First-principles data

Within HSEsol, Al_Sn in a sheet of ZnSnBr6 (1 in 4) is found to have a calculated max. energy gap near E_F of 2.569 eV, a calculated energy separation between the highest filled and lowest empty states of 0.350 eV, a total spin magnetic moment of the cell of 1 μB and a maximum spin magnetic moment on a single atom of 0.108 μB. Within PBEsol, N substituting for O (next to 2 Ru) in Sr2TiRuO6 (space group P4/mmm) (1 in 24) is found to have an energy of substitution of 2.1 eV.